{"compound": "O_i near the o-Hf0.5Zr0.5O2(100)/a-SiO2 interface", "system": "d = 1.0 Å from interface 2 into a-SiO2, bonding: 1 O (q = +2), 1 Hf + 1 Si (q = -2)", "method": "TASK", "remark": "one site in one model; a metastable level in HSE06; includes a wider rearrangement of the stack; the same calculation in HSE06 missed its lab check", "ε(+1/0) − E_VBM (orthorhombic Hf0.5Zr0.5O2) [eV]": 2.29}